Calculated properties

Q: What does PBE0-D3(BJ)//ωB97X-D3(BJ) (ωB97X-V for some structures) give for the gas-phase oxidative addition Ru(PhEt) + HCl → RuH(PhEt)Cl (PhEt: ethylbenzene) (remark: the same calculation in ωB97M-V missed its lab check on transition metals' reaction enthalpies)?
A: The Δ_rH(298 K) is -233.6 kJ/mol.

Task: estimate the r2SCAN on r2SCAN+rVV10 geometries result for the reaction Si-O + H2 → Si-H + H-O of one molecule with one Si-O bond in a-HfSiO4 (at one 1.61 Å bond picked as typical, with the attacked Si bonded to 4 O, and the leaving O to 2 Si at an angle of 136° to the bond) (remark: barely checked against measurements; a learned potential made the glass; probably about 0.2 eV too low, to judge by coupled cluster on molecules; the search is unsure in glasses with a metal; the highest of 2 saddles; the attacked bond doesn't fully break; a higher saddle may lie on the way).
Answer: energy of the activated complex relative to the free gas and the bare glass 2.69 eV and reaction barrier measured from the molecule's most stable state beside the bond 2.62 eV

Q: What does LDA give for antipolar orthorhombic (Pbca) ZrO2 with Gd on 6.25% of the cation sites, Ti on 3.12% of the cation sites and compensating vacancies on 1.56% of the O sites (stress-free, one quasi-random Zr29Gd2TiO63 cell) (remark: not checked against measurements)?
A: The energy relative to the polar orthorhombic Pca2_1 phase is -7.7 meV per formula unit.

Task: estimate the r2SCAN+rVV10 result for t-phase HfO2 (P42/nmc) with 18.8% Sm (cation-site basis) and 4.69% compensating O vacancies (O-site basis) (stress-free, one quasi-random Hf26Sm6O61 cell) (remark: the tetragonal cell is distorted, and is tetragonal only on average; nearer to cubic than to tetragonal).
Answer: ECN(Sm) 7.4, mean bond distance of Sm to its bonded neighbours 2.381 Å, ECN(Hf) 6.6, mean bond distance of Hf to its bonded neighbours 2.135 Å, ECN(O) 3.4 and mean bond distance of O to its bonded neighbours 2.160 Å